{"compound": "a-SiCN:H with 21 at.% H (modeled as Si46N32C26H28)", "system": "reaction Si-C + HF → Si-F + H-C of one molecule with one Si-C bond, attack at Si in 4-fold C coordination, breaking a typical 1.88 Å bond to C, which has 1 H and 3 Si nearest neighbors and bond angles of 92°, 113° and 137° with that bond", "method": "r²SCAN+rVV10", "remark": "the glass is a bond-switching model; this glass's gap and easiest reactions may be those of defects", "ZPE correction to the energy of the reactant complex (relative to the isolated molecule and pristine glass) [eV]": 0.05, "zero-point contribution to the energy of reaction (referenced to the isolated molecule and pristine glass) [eV]": 0.10}
{"compound": "single Mo adatom on the Cu(100) surface whose outermost layer is one-quarter Ti", "method": "RPBE", "remark": "not checked against measurements; the adatom is metastable, as it's lower once it enters or rearranges the surface; the added element's arrangement is assumed", "lowest-barrier direction's hop activation energy [eV]": 0.603, "exchange diffusion barrier with a surface atom [eV]": 0.109}
{"compound": "isolated system of one neutral helium atom and one neutral calcium atom", "system": "lowest state found, referenced to the free atoms", "method": "scalar-relativistic Hartree-Fock", "remark": "not checked against measurements", "pair potential V(r) at r = 3.25 Å [eV]": 0.139, "pair potential V(r) at r = 3.5 Å [eV]": 0.090, "pair potential V(r) at r = 3.75 Å [eV]": 0.058}
{"compound": "AuCaGa", "space_group": "No. 62", "system": "r²SCAN geometry, b < a < c setting", "method": "DFT (r2SCAN)", "areal ballistic conductance for transport normal to the (001) plane [×10¹⁵ S/m²]": 0.423, "areal ballistic conductance for transport normal to the (100) plane [×10¹⁵ S/m²]": 0.303, "areal ballistic conductance for transport normal to the (010) plane [×10¹⁵ S/m²]": 0.430, "areal ballistic conductance for transport normal to the (110) plane [×10¹⁵ S/m²]": 0.394, "areal ballistic conductance for transport normal to the (101) plane [×10¹⁵ S/m²]": 0.389, "areal ballistic conductance for transport normal to the (011) plane [×10¹⁵ S/m²]": 0.450}
{"compound": "borosilicate glass with an atomic ratio B:Si = 4:15 (modeled as Si30B8O72)", "system": "reaction B-O + NH3 → B-NH2 + H-O of one molecule with one B-O bond, at one 1.36 Å bond between the attacked B (bonded to 3 O) and the leaving O (bonded to 1 B and 1 Si, bond angle 141°), selected for its low transition state", "method": "transition-state theory on r²SCAN+rVV10", "remark": "not checked against measurements; the glass is a bond-switching model; no tunnelling or back reaction", "log₁₀(k_0/s⁻¹) at 25 °C, with the zero-point term absorbed into the prefactor k_0": 14.7, "lg k at 400 °C (rate constant k in s⁻¹, reactant molecule already beside the bond)": 3.6, "log10 of the reaction rate per bond in s⁻¹ at 400 °C, in equilibrium with the gas at 1 bar": 2.4, "log₁₀(k_0/s⁻¹) at 400 °C, with the zero-point term absorbed into the prefactor k_0": 13.7, "lg k at 900 °C (rate constant k in s⁻¹, reactant molecule already beside the bond)": 7.6, "log10 of the reaction rate per bond in s⁻¹ at 900 °C, in equilibrium with the gas at 1 bar": 3.6}
{"compound": "polar Pca2₁ phase of Hf0.5Zr0.5O2 with 6.25 cat.% Gd and compensating vacancies on 1.56% of O sites", "system": "(111) film, ε_xx = ε_yy = +2%, single SQS cell (Hf15Zr15Gd2O63), lowest unconstrained switching pathway found, 32 f.u. switched", "method": "DFT (LDA)", "remark": "not checked against measurements", "polarization switching barrier [meV per formula unit]": 15.4}
{"compound": "rutile GeO2", "space_group": "No. 136", "system": "V_{O}–V_{O}, ground-state configuration in each charge state", "method": "DD-r²SCAN", "remark": "the supercell may bias an open shell's anisotropy; not checked against measurements", "dΔE_f/dε for (001) in-plane biaxial strain (positive in tension), q = +1, ε_F = 0 at the VBM [meV/%]": -226, "rate of change of formation energy with axial tensile strain, stress applied along [100] only, charge +1, electron chemical potential at the valence band maximum [meV/%]": -59}
{"compound": "layered hexagonal GaN co-doped with 25 cat% Mg and 25 cat% Zr, held flat", "system": "relaxed lattice parameters and positions (zero stress), one Ga24Mg12Zr12N48 SQS, no configurational averaging", "method": "HSE06 on r²SCAN+rVV10 geometries", "remark": "not checked against measurements", "ΔE_VBM with respect to the wurtzite phase (aligned at anion sites) [eV]": 0.32, "ΔCBM vs. wurtzite, anion alignment [eV]": -0.32}
{"compound": "Chevrel-phase AgMo6S8", "system": "r2SCAN-relaxed structure", "method": "r²SCAN + Boltzmann transport with a constant relaxation time", "remark": "this method missed its lab check on Hall coefficients for a constant mean free path", "low-field Hall coefficient R_0 for H ∥ a at T = 295 K [×10⁻¹⁰ m³/C]": -1.99, "initial slope dρ_H/dB of the ordinary Hall resistivity at 295 K for B ∥ c (negative if electron-like) [×10⁻¹⁰ m³/C]": -1.29, "direction-averaged initial slope dρ_H/dB of the ordinary Hall resistivity at 295 K (negative if electron-like) [×10⁻¹⁰ m³/C]": -1.75}
{"compound": "one Fe atom on free-standing monolayer 1T-TiS2 with two S vacancies, one in each face and as close as they can be", "system": "where it lands", "method": "r²SCAN+rVV10", "Bader charge on the Fe atom [e]": 0.71, "Hirshfeld atomic spin moment, Fe [μ_B]": 2.77, "M_tot [μ_B]": 6, "nearest-neighbor Fe–S distance [Å]": 2.16, "nearest-neighbor Fe–Ti distance [Å]": 2.59}
{"compound": "an isolated pair of neutral Rb and Cd atoms", "system": "lowest electronic state found, head-on collision, by centre-of-mass energy", "method": "scalar-relativistic PBE0", "remark": "not checked against measurements", "minimum approach distance at an energy of 1 eV [Å]": 2.699, "minimum approach distance at an energy of 3 eV [Å]": 2.293, "minimum approach distance at an energy of 10 eV [Å]": 1.843, "minimum approach distance at an energy of 30 eV [Å]": 1.501, "minimum approach distance at an energy of 100 eV [Å]": 1.176, "minimum approach distance at an energy of 300 eV [Å]": 0.923}
{"compound": "La2O3", "space_group": "No. 164", "system": "A-type structure, in tension along [10-10], other stresses relaxed", "method": "DFT (r2SCAN)", "relative change in volume ΔV/V_0 under 26.2% tensile strain [%]": 8.8, "relative change in volume ΔV/V_0 under 27.5% tensile strain [%]": 7.1}
{"compound": "the reaction PF2O* → PFO* + F* on Mo(110)", "method": "harmonic transition-state theory on rev-vdW-DF2", "remark": "this method missed its lab check on barriers", "log10(k_f/s⁻¹) at 200 °C": 8.6, "log10(k_f/s⁻¹) at 300 °C": 9.4, "log10(k_f/s⁻¹) at 400 °C": 10.0, "log10(k_rev/s⁻¹) at 300 °C, per site at unit coverages": 3.3}
{"compound": "amorphous Al2O3 with 7.2 OH per nm²", "system": "Cl atom (bonded to Hf; accepting an H bond from O; Cl-Hf 2.50 Å) of intact adsorbed HfCl4, coverage 0.90 per nm²", "method": "r²SCAN on r²SCAN+rVV10 geometries", "remark": "one small patch, and a learned potential made the glass; the surface is metastable, as it has a lower form; a bond of the surface opens", "ground-state Bader charge of Cl [e]": -0.70, "final-state Bader charge of Cl, including the core-hole charge [e]": 0.03, "screening electrons gained by the adsorbate with the core hole (Bader count, which overstates charge transfer)": 0.16}
{"compound": "gas-phase dissociation SnH3Ph → SnH3 + Ph", "method": "r²SCAN-D4//ωB97X-D3(BJ)", "remark": "not checked against measurements", "energy required to break the bond at T = 0 K [eV]": 3.00}
{"compound": "gas-phase dissociative ionization e⁻ + MoCp(OH) → Mo(OH) + Cp⁺ + 2 e⁻", "method": "ωB97M-V//ωB97X-D3(BJ)", "remark": "not checked against measurements", "thermodynamic threshold energy at 0 K [eV]": 12.42}
{"compound": "oxygen vacancy in amorphous In–Zn–O (In:Zn = 5:1)", "system": "174-atom model no. 6, E_F = E_CBM, chemical potential from ½O2", "method": "HSE06 (relaxed in HSE06)", "remark": "a learned potential made the glass; not checked against measurements", "formation plus migration energy for long-range diffusion, from the lowest-energy site, charge state +2 [eV]": 2.57}
{"compound": "a-InGaZnO (In:Ga:Zn = 1:1:2)", "system": "Zn atom (bonded to 4 O at 1.84 to 2.05 Å), quenched structure 4, no defects", "method": "LAK on r²SCAN geometries", "remark": "such values missed their lab check; a learned potential made the glass", "zinc-67 quadrupolar coupling C_Q [MHz]": -29.6}
{"compound": "adsorbate-free Si(100) with buckled Si-Si dimers in a p(2×2) arrangement", "system": "C atom (bonded to 2 C and O) of intact adsorbed hexafluoroacetylacetone (enol), coverage = 0.85/nm2", "method": "r²SCAN ΔSCF on r²SCAN+rVV10 geometries", "remark": "not checked against measurements; less sure, as electrons probably drifted into a level that the hole pulls down", "relative C 1s binding energy (zero at C bonded to O and 2 C in Hhfac vapour, 1.23, 1.43 and 1.54 Å from the neighbouring heavy atoms) [eV]": -2.76, "final-state (screening) part of the C 1s shift (relative to C bonded to O and 2 C in gaseous Hhfac, 1.23, 1.43 and 1.54 Å from its heavy neighbours) [eV]": -2.03}
{"compound": "a-HfO2/a-InGaZnO4 interface with a nearby oxygen vacancy", "system": "at a depth of 6.3 Å in amorphous InGaZnO4 from interface 1", "method": "TASK", "remark": "one site in one model; a metastable level in HSE06; the glass itself may hold the carrier; a nearby site is lower; a lower state of another sort isn't counted; a lower structure may be missing; the same calculation in HSE06 missed its lab check", "(+2/+1) charge transition level above the a-InGaZnO4 VBM [eV]": 2.23}
{"compound": "ligand redistribution PtF6(g) + AlCl3(g) → PtClF5(g) + AlCl2F(g)", "method": "transition-state theory with Eckart tunneling on PW6B95-D3(BJ)//ωB97X-D3(BJ)", "remark": "not checked against measurements; in ωB97M-V at 300 °C it's limited by collisions, so only an upper bound; overstated, as the saddle lies below the reactants; the pair may be trapped as a complex; strong spin-orbit coupling is left out", "log10 k_HPL at 100 °C (k in cm³/molecule/s)": -9.6, "log10 k_HPL at 200 °C (k in cm³/molecule/s)": -9.6, "log10 k_HPL at 300 °C (k in cm³/molecule/s)": -9.5, "log10 k_HPL at 400 °C (k in cm³/molecule/s)": -9.5}
{"compound": "zero-bias MIM junction of FE Hf0.5Zr0.5O2(111) (Pca2_1) with Ru(0001) on both sides", "system": "6 cation planes thick, ordered alloy, at -1% biaxial strain, hcp Ru strained to fit the film, abrupt single-domain model, polarization counted from cubic fluorite", "method": "PBEsol with a finer k-mesh on r²SCAN+rVV10 geometries", "remark": "the same calculation in HSE06 missed its lab check", "Schottky barrier for electrons Φ_Bn (P away from the contact) [eV]": 1.55, "electron barrier height for polarization directed toward the interface [eV]": 1.75, "depth of the valence-band maximum below the electrode Fermi level (P away from the interface) [eV]": 2.49, "hole Schottky barrier height with polarization pointing toward the interface [eV]": 2.29}
{"compound": "InGaZnO4 (amorphous)", "system": "O atom (bonded to 2 Ga and 2 Zn; 3.11 Å from the defect) at an O vacancy holding two H (charge +2; as one H on metal and a hydroxyl; the missing O was bonded to 2 In, 1 Ga and 1 Zn; nearest metals Ga at 2.0 Å, In at 2.2 Å, Zn at 2.5 Å, In at 2.5 Å and Zn at 3.2 Å)", "method": "HSE06 on r²SCAN geometries", "remark": "such values missed their lab check; a learned potential made the glass", "nuclear quadrupole coupling constant C_Q of ¹⁷O [MHz]": -2.41}
{"compound": "the gas-phase dissociation dmap → (CH3)2NCH2C(O)CH3 + H", "system": "parent molecule: 1-dimethylamino-2-propoxyl radical", "method": "r²SCAN-D4//ωB97X-D3(BJ)", "remark": "not checked against measurements", "energy required to break the bond at T = 0 K [eV]": 0.93}
{"compound": "+2 charged peroxide defect (self-trapped holes) in amorphous indium gallium zinc oxide (In:Ga:Zn = 5:1:6)", "method": "HSE06 (relaxed in HSE06)", "remark": "a learned potential made the glass; not checked against measurements, and a related check on crystals missed", "standard deviation over sites at the top of the valence band of the effective correlation energy U [eV]": 0.25}
{"compound": "CFCOH/Rh(211)", "method": "optB88-vdW//rev-vdW-DF2", "remark": "the same calculation in rev-vdW-DF2 missed its lab check", "adsorption energy E_ads (negative = bound) [eV]": -4.58, "formation energy w.r.t. H2O(g) + CH4(g) + HF(g) + H2(g) [eV]": 2.48}
{"compound": "O vacancy in amorphous Al2O3 stack with Pt(111) electrodes", "system": "site in the amorphous Al2O3 film with 3 Al bonds, 7.5 Å from the electrode's outermost plane at interface 1, 9.9×10¹³ cm⁻²", "method": "DFT (r2SCAN)", "remark": "one site in one model; includes another atom's leaving its site", "Bader charge transfer from defect to electrode, in electrons gained by the electrode": 1.14, "shortest cross-vacancy Al-Al distance [Å]": 3.28}
{"compound": "Cl⁺ fragment ion production via e⁻ + RuCl2 → RuCl + Cl⁺ + 2e⁻ in the gas phase", "method": "ωB97M-V//ωB97X-D3(BJ)", "remark": "not checked against measurements", "thermodynamic threshold energy at 0 K [eV]": 16.80}
{"compound": "CH3C(CH2)NH2 adsorbed on Co(0001)", "method": "rev-vdW-DF2", "shortest C–Co bond length between adsorbate and surface [Å]": 1.99, "shortest N–Co bond length between adsorbate and surface [Å]": 2.06, "intra-adsorbate C–H bond length [Å]": 1.14, "maximum C-C bond length within the adsorbate [Å]": 1.51, "intra-adsorbate C–N bond length [Å]": 1.47}
{"compound": "interstitial H in amorphous In-Ga-Zn oxide (In:Ga:Zn = 4:1:1)", "system": "174-atom sample no. 7, Fermi level at the conduction band minimum, against ½H2", "method": "DD-PBE0", "remark": "a learned potential made the glass; not checked against measurements; corrected for the glass's own relaxation", "lowest defect formation energy over all sites, charge state +1 [eV]": -0.93}
{"compound": "aqueous cleavage of the In-O bond of [In(OH)3-OSi(OH)3]⁻ (a cluster model of a silicate of In) by water", "system": "hydrolysis in pure H₂O, 3 explicit waters in addition to the reactants", "method": "PBE0-D3(BJ)/SMD//B3LYP-D4", "remark": "this method missed its lab check; the metal has fewer neighbors than in many solids, so may react far more easily than its film; the metal may hold too few waters; ωB97M-V's barriers on metals are below measured ones; forms with a further bridge, which can be much lower, were left out", "effective activation Gibbs energy at 25 °C (maximum rise above the lowest preceding minimum, reactants included) [kJ/mol]": 18.4, "log10 of the pseudo-first-order Eyring rate constant per bond in s⁻¹ at 25 °C in pure water": 9.6}
{"compound": "AlN", "system": "point defect C_{i}, spin magnetic moments of 2 and 1 μB in charge states 0 and -1, respectively, metastable in charge state 0", "method": "DD-r²SCAN + one-dimensional multiphonon theory with HSE06 coupling", "remark": "the spin is unsure; depends on where the coupling is taken; such values missed their lab check badly, and real capture can be far faster", "direct multiphonon-emission cross section for conduction-band electron capture at 300 K, q = 0 [cm²]": 3.2e-19}